Calculated properties

Compound, Symmetry, Method, Result
La₂Zn₅Pb, "Cmcm, no. 63", r²SCAN, Im ε_inter at ħω = 3 eV 15; Im ε_inter at ħω = 5 eV 7.4
CeRuAl, "Pnma, no. 62", r²SCAN, Im ε_inter at ħω = 3 eV 22; Im ε_inter at ħω = 5 eV 8.0
ScPt2Zn2Ga2, R-3m, r²SCAN, Im ε_inter at ħω = 0.5 eV 57; Im ε_inter at ħω = 0.75 eV 41; Im ε_inter at ħω = 1 eV 29; Im ε_inter at ħω = 1.25 eV 20; Im ε_inter at ħω = 1.5 eV 15; Im ε_inter at ħω = 2 eV 16
ScHfIn₆, "P4/mmm, no. 123", r²SCAN, Im ε_inter at ħω = 3 eV 15; Im ε_inter at ħω = 5 eV 7.9
YAgAs2, I4/mmm, r²SCAN, Im ε_inter at ħω = 3 eV 14; Im ε_inter at ħω = 5 eV 8.1
LaIrZn₁₁, "C2/m, no. 12", r²SCAN, Im ε_inter at ħω = 3 eV 15; Im ε_inter at ħω = 5 eV 7.3
Hf₂MoZn₂, "Cmmm, no. 65", r²SCAN, Im ε_inter at ħω = 3 eV 17; Im ε_inter at ħω = 5 eV 10
MgPd₃Sn₃, "R3̄, no. 148", r²SCAN, Im ε_inter at ħω = 0.5 eV 19; Im ε_inter at ħω = 0.75 eV 11; Im ε_inter at ħω = 1 eV 9.4; Im ε_inter at ħω = 1.25 eV 13; Im ε_inter at ħω = 1.5 eV 18; Im ε_inter at ħω = 2 eV 20
Ba₃Sb₂F, "Cmcm, no. 63", r2SCAN+rVV10, Im ε_inter at ħω = 3 eV 7.2; Im ε_inter at ħω = 5 eV 6.3
LaPt5, P6/mmm, r²SCAN, Im ε_inter at ħω = 3 eV 15; Im ε_inter at ħω = 5 eV 7.4
Ca₂PdPt₃Al₄, "P4̄m2, no. 115", r²SCAN, Im ε_inter at ħω = 3 eV 5.7; Im ε_inter at ħω = 5 eV 5.6
SnP₂, "Cmmm, no. 65", r²SCAN, Im ε_inter at ħω = 0.5 eV 5.0; Im ε_inter at ħω = 0.75 eV 5.5; Im ε_inter at ħω = 1 eV 5.6; Im ε_inter at ħω = 1.25 eV 7.9; Im ε_inter at ħω = 1.5 eV 13; Im ε_inter at ħω = 2 eV 17